Simulation summary

Within PBEsol ΔSCF on r²SCAN+rVV10 geometries, a surface Mo atom (bonded to 10 Mo, and to As of the adsorbate; 0.1 Å above the adsorbate-free surface's top heavy atom) beside intact adsorbed AsH3 on bare Mo(110) surface (θ = 0.89 nm⁻²) (remark: its lab check passed, but had no case like this; at best metastable, as a reacted form is lower) is found to have a Mo 3d5/2 binding energy (referenced to the Fermi level, calibrated to one measured line) of 227.60 eV and a Mo 3d5/2 binding energy shift relative to the substrate peak of -0.30 eV.

A Mo atom (in HMoO3; bonded to 3 O, and to 2 O of the surface) of the adsorbed product of the step O-MoO2Cl* + H2O → O-MoO2(OH)* + HCl (earlier: MoO2Cl2 binds at O-H and loses Cl as HCl) on hydroxyl-covered monoclinic HfO2(-111) with OH densities of 2.3 nm⁻² (terminal) and 2.3 nm⁻² (bridging) (θ = 0.76 nm⁻²) was studied in PBEsol ΔSCF on r²SCAN+rVV10 geometries (remark: its lab check passed, but had no case like this; its calibration, in a metal, may not carry over; the product may have lower forms; less sure, as electrons probably drifted into a level that the hole pulls down; functionals disagree widely; less sure for a transition metal in a compound), where its binding energy E_b of the molybdenum 3d5/2 level with respect to the vacuum level of the surface without adsorbates (calibrated to one measured line) equals 237.39 eV.